Calculated properties

With HSE06, we obtain for interstitial C near the interface of nitrided SiO2 on the polar faces of 4H-SiC (0.6 Å into the amorphous SiO2 from interface 2, the C face, (000-1), of 4H-SiC against nitrided SiO2, bonded to 1 N + 1 O + 1 Si at charge +2, bonded to 1 N + 1 O + 2 Si at charge -2) (remark: one site in one model; a metastable level; its depth differs with its charge; this method missed its lab check) a position of the +2/+1 charge transition level relative to the valence-band maximum of 4H-SiC of 0.26 eV, an ε(+2/+1) relative to the conduction band minimum of 4H-SiC, measured downward of 2.88 eV, a (+2/+1) charge transition level above the VBM of amorphous SiO₂ of 2.53 eV and a (+2/+1) charge transition level below the CBM of amorphous SiO₂ of 4.94 eV.

With r2SCAN, we obtain for the point defect Rhᵢ in hexagonal TaSi₂ (tantalum silicide) (P6₂22, No. 180) a net Bader charge of rhodium of -2.57 e, a Rh site moment, m(Rh) of 0 Bohr magnetons, a relaxation volume of 21.2 Å³, a minimum Rh-Si distance of 2.19 angstrom and a minimum Rh-Ta distance of 2.74 angstrom.

Calculations on substitutional defect P_W in an unsupported 2H-WSe₂ sheet one monolayer thick with HSE06 yield an upper end of the range of stable charges of 1 e and a stable charge state, min. of -1 e.

Calculations on the V(C)-O(C) complex in diamond (C) (μ_tot(q = +2) = 0 μB, μ_tot(q = +1) = 1 μB) with HSE06 (remark: may be a broken-symmetry spin state) yield a configuration-coordinate difference ΔQ between the q = +2 and q = +1 equilibrium geometries of 0.37 amu^½ Å and a ΔR_max between charge states +2 and +1 of 0.04 angstrom.

Calculations on an unsupported (001) nanosheet comprising 6 cationic layers of m-Hf₀.₅Zr₀.₅O₂ (P21/c) (Hf and Zr in alternate planes, 2×1 cell, bare, doped with 1 La for Hf and 1 F for O per 53 Å² cell, dopants in the second cation layer at the face with the lower vacuum level before doping) with r2SCAN+rVV10 (remark: not checked against measurements) yield a mean CN_eff(La) of 6.8, an average nearest-neighbor bond length of La of 2.389 angstrom, an avg. La partial charge (Bader) of 2.17 e, a ⟨CN⟩(F–cation) of 3, an average nearest-neighbor bond length of F of 2.330 angstrom and an avg. F partial charge (Bader) of -0.82 e.

With HSE06 ΔSCF on r2SCAN+rVV10 geometries, we obtain for a C atom (in CH3Zn; bonded to 3 H and Zn) of reacted ZnMe2 (split into CH3Zn (on Ge) and CH3 (on Si)) on Si₀.₅Ge₀.₅(100)-(2×1) slab whose dimer atoms each carry one H (areal coverage of 0.82 per square nanometer) (remark: its lab check passed, but had no case like this; one random arrangement of the alloy; other products may be lower; a charge-transfer final state, so the main line may lie higher) a binding energy E_b of the carbon 1s level with respect to the vacuum level of the surface without adsorbates (calibrated to one measured line) of 288.55 eV.

With TASK on r2SCAN geometries, we obtain for α-Ga2O3 (R-3c) with Ta on 3.12% of the Ga sites (1.3×10²¹ cm⁻³) (periodic array of neutral dopants, at the undoped r2SCAN lattice, site symmetry 1, no spin-orbit coupling) (remark: not checked against measurements; another form is close in energy, and other methods may prefer it; dopant states pin the Fermi level, so the carrier count is an estimate) a doping-induced valence band edge shift (aligned at the host cores) of -0.052 eV, a remaining spectral weight at the top of the valence band of 96 %, a tantalum character of the valence band edge of 0.1 %, a minority-spin VBM minus majority-spin VBM of 0.004 eV, a doping-induced conduction band edge shift (aligned at the host cores) of 0.040 eV and a remaining spectral weight at the bottom of the conduction band of 97 %.

With PBE0-D3(BJ)/SMD//B3LYP-D4, we obtain for the aqueous cleavage of the Si-O bond of Si(OH)-O at a corner of the cube Si8O12, whose other corners bear H (a cluster model of SiO2) by water (helped by H3PO4) (extra explicit waters: 3, etchant: 1 M, mechanism: associative) (remark: this method missed its lab check) a Gibbs free energy of the reactant complex relative to the separated reactants at 25 °C of 7.0 kJ/mol, a ΔG of the adduct intermediate with respect to the separate reactants at 25 °C of 86.5 kJ/mol, a free energy of the second transition state (Si–O bond breaking and hydrogen transfer) with respect to the isolated reactants at 25 °C of 92.1 kJ/mol and a product-complex free energy at 25 °C, referenced to the free reactants of 18.6 kJ/mol.

With HSE06, we obtain for the point defect Pdᵢ in cubic BAs (F4̄3m, No. 216) (remark: a lower state may be missing; a further charge may be stable; this method missed its lab check) an only stable charge state of 0.00 e.

With r2SCAN, we obtain for the point defect Bi(Ti) in rhombohedral Pb₂ZrTiO₆ (lead zirconium titanium oxide) (R3m, No. 160) (remark: this charge state isn't settled) a Bader charge of the Bi atom in charge state +1 of 2.73 e and a Bader charge of the Bi atom in charge state -1 of 1.99 e.

With HSE06, we obtain for the point defect Lu(Hf) in orthorhombic HfO₂ (hafnium oxide) (Pca2₁, No. 29) (charge +1, spin 1, about C1 symmetry, nucleus: Hf with 7 O at 2.05 to 2.21 Å, 2.16 Å from the atom with the most spin) (remark: a lower, rearranged state exists; the electron may be partly the host's own; the isotropic part lacks core polarization) an isotropic hyperfine coupling constant of ¹⁷⁷Hf of -10.7 MHz and a ¹⁷⁷Hf dipolar HFC A_dip (A∥ = A_iso + 2A_dip) of 0.36 MHz.

Calculations on the band of the O-H stretch of hydrogen-bonded OH bonded to Si (the lower in wavenumber of 2 such; one mode per cell) at the reacting site after the step Hf-O-H* + ZnEt2 → Hf-O-ZnEt* + C2H6 (earlier: HfCl4 binds at O-H and loses Cl as HCl, then H2O replaces the grafted group's Cl with OH, releasing HCl (three times)) on α-cristobalite SiO2(101) with 4.9 single silanols per nm² (1.6 nm² cell) with PBEsol (remark: not checked against measurements; another conformer than in r2SCAN+rVV10; the product may have lower forms; rough, from few k-points) yield an in-plane IR intensity per cell (x + y) of 2300 km/mol.

With r2SCAN, we obtain for a Ga atom (with a share of the trapped electrons; neighbours O at 1.84, 1.92 and 1.98 Å; nearest metal In at 2.86 Å; 1.84 Å from the defect) at an O vacancy holding one H (charge -1; as H on metal; the missing O was bonded to 2 In, 1 Ga and 1 Zn; nearest metals Ga at 1.8 Å, In at 2.1 Å, In at 2.2 Å, Zn at 2.2 Å and In at 3.5 Å) in amorphous In-Ga-Zn oxide (In:Ga:Zn = 5:1:3) (remark: such values missed their lab check; a learned potential made the glass; it may ionize in a larger cell; metals trap two of the electrons, and in HSE06 such forms are almost never as stable as charge +1) a C_Q(⁷¹Ga) of -20.0 MHz and an EFG asymmetry parameter η of 0.58.

With r2SCAN, we obtain for HfSi2 (Cmcm) (C49 structure, axes c < a < b, in tension along [001], other stresses relaxed) (remark: past the first instability in r2SCAN) a relative change in volume ΔV/V_0 under 12.5% tensile strain of 5.7 %, a relative change in volume ΔV/V_0 under 15% tensile strain of 7.2 %, a relative change in volume ΔV/V_0 under 17.5% tensile strain of 8.7 %, a relative change in volume ΔV/V_0 under 20% tensile strain of 10.0 %, a relative change in volume ΔV/V_0 under 22.5% tensile strain of 11.3 % and a relative change in volume ΔV/V_0 under 25% tensile strain of 12.2 %.

Calculations on the gas-phase reaction Sc(N(CH₃)₂)3 + Al(CH₃)₃ → Sc(N(CH₃)₂)2(CH₃) + Al(N(CH₃)₂)(CH₃)₂ with ωB97X-D3(BJ) yield a distance between the newly bonded Sc and C atoms in the first product of 2.22 angstrom, a MBO(Sc–C) for the new bond in the first product of 0.96, a q_Sc (Hirshfeld, product 1) of 0.71 e, a length of the newly formed Al–N bond in the second product of 1.78 angstrom, a Mayer bond order of the new Al-N bond in the second product of 1.14 and a Hirshfeld charge at the Al center of the second product of 0.57 e.

Calculations on Re replacing Sn in rutile SnO2 (total magnetic moment 1 μB for q = +2 and 2 μB for q = +1) with DD-r2SCAN (remark: such values missed their lab check) yield a vertical emission energy for radiative electron capture at charge state +2 of 0.99 eV, a vertical absorption energy for exciting an electron from the defect at charge +1 to the conduction band of 2.79 eV, a vertical PL energy, valence band hole captured by the defect at q = +1 of 1.20 eV and a Franck-Condon photoionization energy for hole release from charge +2 of 3.00 eV.

Calculations on the point defect Cd(Si) in 4H-SiC (4H polytype, charge -1, spin 1/2, on the hexagonal site of Si, about C1 symmetry, nucleus: C with 4 Si at 1.88 to 1.89 Å, 2.87 Å from the atom with the most spin) with r2SCAN on HSE06 geometries (remark: in a test radical the isotropic part was over 25% off the all-electron value) yield a ¹³C Fermi contact term a of 18.3 MHz and a b(¹³C) (where A∥ = a + 2b) of 8.72 MHz.

Calculations on the reaction HI* → H* + I* on Ru(0001) precovered with 0.6 cymene per nm² (1.59 nm² cell, cymene: p-cymene) with rev-vdW-DF2 (remark: this method missed its lab check on clean surfaces' barriers; the path may rise further; any barrier to entering the layer is left out; only an estimate, as no saddle converged) yield a transition-state energy referenced to the vapour-phase reactant of -0.59 eV.

Calculations on Pt impurity in orthorhombic MoN (molybdenum nitride) (Pnma, No. 62) (chemical potentials bounded by the elemental phases or spontaneous vacancy formation, competing compounds not considered) with r2SCAN (remark: not checked against measurements; the perfect host can distort, which makes this less sure; this route is in doubt) yield an equilibrium activation energy for diffusion by the interstitial mechanism, relative to its most stable site (Mo-rich limit) of 6.93 eV and an equilibrium activation energy for diffusion by the interstitial mechanism, relative to its most stable site (N-rich limit) of 7.95 eV.

With HSE06 on r2SCAN+rVV10 geometries, we obtain for zinc blende GaN with Li on 12.5% of the cation sites and P on 12.5% of the cation sites (stress-free, one quasi-random Ga36Li6P6N48 cell) (remark: this method missed its lab check) a calculated energy gap (counting any defect levels) of 2.19 eV.

Calculations on thermal ALD of Ir on Ir(211) from Ir(CH2CHCH2)(CO)3, then O3, then H2 (doses: 10 Pa for 2 s then 100 Pa for 10 s then 100 Pa for 10 s, with 5 s purges) with a mean-field microkinetic model on optB88-vdW//rev-vdW-DF2 (worse than guessing on published processes) (remark: this model missed its lab check; every site acts as a step edge in the model; the precursor already loosens a ligand as it lands; the model has no sink for the precursor's carbon, so any that stays limits growth; unlimited, CVD-like growth from an endless supply of gas, with solid C favoured) yield a net Ir growth per cycle at 100 °C of 96 atoms/nm², a net Ir growth per cycle at 200 °C of 490 atoms/nm² and a net Ir growth per cycle at 300 °C of 96 atoms/nm².

Calculations on a hydroxyl's O at interstitial H (charge +1) in amorphous In-Ga-Zn oxide (In:Ga:Zn = 1:3:6) with LAK with a full core hole on r2SCAN geometries (remark: such values missed their lab check; a learned potential made the glass; some sites aren't minima in HSE06; some sites include a lasting rearrangement of the glass) yield a photon energy at which the O K-edge absorption cross-section rises to 0.25 Mb (mean of 31 sites, 1 eV broadening, calibrated on the experimental ZnO peak) of 533.62 eV, a lowest site-resolved O K-edge NEXAFS onset (31 sites, threshold of 0.25 Mb, spectra broadened by 1 eV and calibrated to the experimental peak of ZnO) of 532.77 eV, an O K-edge onset (σ = 0.25 Mb, 1 eV broadening, calibrated to expt. ZnO peak, max. of 31 sites) of 534.23 eV, a variability (1 SD) of the O K-edge absorption threshold across 31 sites of 0.36 eV, a mean O K-edge absorption threshold energy over the 7 sites coordinated to 1 Ga and 1 Zn (defined at 0.25 Mb, 1 eV broadening, energy axis calibrated on the measured ZnO peak) of 533.53 eV and a mean O K-edge absorption threshold energy over the 3 sites coordinated to 1 Ga and 2 Zn (defined at 0.25 Mb, 1 eV broadening, energy axis calibrated on the measured ZnO peak) of 533.90 eV.

With r2SCAN+rVV10//rev-vdW-DF2, we obtain for SiH2CH3 adsorbed on Co/Si-terminated CoSi(100) precovered with 8.5 Cl per nm² (1.17 nm² cell) (remark: the same calculation in rev-vdW-DF2 missed its lab check on clean surfaces; the surface itself rearranges; the layer rearranges into a higher form than its reference, and a lower one may exist; the slab's lower magnetic state isn't used) an E_form (ref. CH₄(g), SiH₄(g), H₂(g)) of 0.25 eV and an adsorption energy relative to that on the clean surface (positive = destabilized) of 1.50 eV.

Calculations on an O atom (neighbours Ga at 1.85 Å (which has 4 O), Zn at 1.95 Å (4 O), In at 2.01 Å (5 O)) in amorphous InGaZnO4 of low density (5.24 g/cm³) (defect-free, quenched sample 6, 1 eV broadening, energy scale calibrated to ZnO's measured peak) with LAK with a full core hole on r2SCAN geometries (remark: not checked against measurements; a learned potential made the glass) yield an absolute height of the 1st of 3 peaks in the oxygen K-edge absorption spectrum of 1.05 Mb, an O K-edge XAS peak cross-section (peak 2 of 3) of 1.01 Mb and an O K-edge NEXAFS cross section at the 3rd of 3 maxima of 0.42 Mb.

With HSE06, we obtain for an N dangling bond (backed by two Si and one Ga) with Se in place of the N near the interface of Si3N4 on the polar faces of Al0.25Ga0.75N (1.4 Å into the amorphous Si3N4 from interface 1, the metal face, (0001), of Al0.25Ga0.75N against Si3N4) (remark: one site in one model; shallow levels aren't counted; the carrier is trapped on other atoms nearby) a most stable defect charge state with the Fermi energy at the valence-band maximum of Al₀.₂₅Ga₀.₇₅N of 1 e and a most stable defect charge when the Fermi energy is at the bottom of the Al₀.₂₅Ga₀.₇₅N conduction band of 0.00 e.

With RPBE on r2SCAN geometries, we obtain for Sn-for-Ir substitution in amorphous Ir₄₅Ta₅₅ (averaged over the different sites) (remark: the same calculation in r2SCAN missed its lab check; a learned potential made the glass; only 2 sites gave a value; sites were chosen for an easy hop of the host's atom) a Q − Q_self for the vacancy hop, with Ir as the self-diffusing atom (barrier difference less binding) of -0.69 eV.

Calculations on a Zn atom (bonded to 4 O; 2.12 Å from the defect) at an O vacancy (charge +2; the missing O was bonded to 4 Zn; nearest metals Zn at 2.1 Å, Zn at 2.4 Å, Zn at 2.5 Å, Zn at 2.5 Å and Zn at 3.0 Å) in a-GaZnO (Ga:Zn = 1:5) with r2SCAN (remark: not checked against measurements; a learned potential made the glass; without the cell's charged background, about 0.2 eV higher per unit of positive charge; with the core hole its sign may differ) yield a Zn 1s binding energy shift in the initial-state approximation, relative to the Zn mean in the pristine film of 0.27 eV and a defect-induced initial-state shift in the Zn 1s binding energy of the same atom of 0.30 eV.

Calculations on O2 adsorbed on Al/Cu-terminated θ-CuAl2(101) with rev-vdW-DF2 (remark: some starts fell apart, so it may be short-lived) yield a zero-point energy change on adsorption (ΔZPE) of 0.04 eV, an adsorbate net charge from Bader charge analysis of -1.67 e, a ΔΦ_ads at an area of 1.41 nm² per adsorbate of 0.30 eV and an ω_max of the adsorbate (harmonic) of 604 1/cm.

With ωB97M-V/SMD//B3LYP-D4, we obtain for the aqueous cleavage of the Si-N bond of Si(NHSiH3)(NH2)2-NHSiH3 (a cluster model of silicon nitride) by water (helped by NH3) (3 further explicit waters, etchant at 1 mol/L, associative path) (remark: this method missed its lab check; ωB97M-V's Si-N barriers are far below those from measured etch rates) a Gibbs free energy barrier at 25 °C (largest rise from the reactants or any preceding minimum) of 69.7 kJ/mol, a decadic logarithm of the Eyring–Polanyi rate per bond in s⁻¹ at 25 °C with etchant at 1 mol dm⁻³ of 0.6 and a base-10 logarithm of the second-order rate constant per bond in L/(mol·s) from the Eyring equation at 25 °C and infinite dilution of 0.6.

Calculations on Si–O bond cleavage in SiF₃-OSiH₃ (a cluster model of SiO₂) by OH⁻ in aqueous solution (extra explicit waters: 4, etchant: 1 M, mechanism: associative) with r2SCAN-D4/SMD//B3LYP-D4 (remark: this method missed its lab check; no saddle was found, so a constrained structure stands in for it; in ωB97M-V/SMD it lies below a neighboring minimum, so is no barrier from that side) yield a Gibbs energy of activation for TS1 measured from the separated reactants (Si-O formation and H transfer, 25 °C) of 26.3 kJ/mol.

Calculations on an ordered monolayer of the thiol C6H6S (R-SH → RS* + H*, R = phenyl, H* on a surface anion) on adsorbate-free rutile-type TiO₂(110) (coverage 2.61 molecules nm⁻², 1 per surface cell) with r2SCAN+rVV10 on rev-vdW-DF2 geometries (remark: not checked against measurements; sensitive to the slab's thickness) yield a grafting energy per molecule from the vapour onto the ungrafted surface (favourable when negative) of -1.25 eV.

Calculations on Se on Si's site next to interstitial H in diamond cubic Si (Fd-3m) (in its lowest form at each charge) with HSE06 (remark: a charge isn't stable at this strain) yield an ε(+1/0) − E_VBM at -2% (001) biaxial strain, lowest-energy orientation of 0.944 eV, an ε(+1/0) − E_VBM at +2% (001) biaxial strain, lowest-energy orientation of 0.888 eV, a (+1/0) charge transition level above the VBM at -1% strain under uniaxial stress along [110], most favorable defect orientation of 1.032 eV and a (+1/0) charge transition level above the VBM at +1% strain under uniaxial stress along [110], most favorable defect orientation of 1.085 eV.